DFT results

[r²SCAN] cubic SrTiO3 (Pm-3m) with Ce on 6.25% of the Sr sites (1.0×10²¹ cm⁻³), periodic array of neutral dopants, at the undoped r2SCAN lattice, no spin-orbit coupling (remark: not checked against measurements; forms that distort the whole host were lower): computed mean energy of the majority-spin Ce f level in the gap (above the valence band edge) = 1.87 eV, computed bottom of the majority-spin Ce f level in the gap (above the valence band edge) = 1.85 eV, computed top of the majority-spin Ce f level in the gap (above the valence band edge) = 1.88 eV, filling of the majority-spin Ce f level in the gap = 100 %, share on Ce of the majority-spin Ce f level in the gap = 95 %